{"formula": "La5Te7", "sg": "P-1", "xc": "r2SCAN+rVV10", "magnetization M [μB per atom]": 0.00}